DFT results

crystal	symmetry	system	method	result
HfNiGe2Si2	C2	-	PET-OMat-S (machine-learned potential)	lowest zone-center optical phonon frequency (negative if imaginary) -37.41 cm^-1
GeSi2O6	C222	-1.5% uniaxial strain along [001]	r2SCAN+rVV10	theoretical minimum direct band gap 5.325 eV
gamma′-Fe2Ni2N	-	-	PBEsol	average DOS within approximately ±0.2 eV of the Fermi level 0.913 states/eV per atom; degree of spin polarisation around EF -64.67 %; highest spin moment of any atom 3.061 Bohr magnetons
fluorite-type CoSi2	Fm-3m	biaxially strained by +1.6% in the (110) plane	GFN1-xTB (tight binding)	lowest zone-center optical phonon frequency (negative if imaginary) 292.6 cm^-1